Crystal	Case	Method	Remark	Total net spin on selenium atoms [electrons]	Total net spin on silicon atoms [electrons]	Total net spin on zinc atoms [electrons]
Si	(Zn_Si–Se_Si) defect complex, +1 charge state, S = 1/2, symmetry close to Cs	r²SCAN on HSE06 geometries	probably depends on the cell's size	0.01	0.90	0.09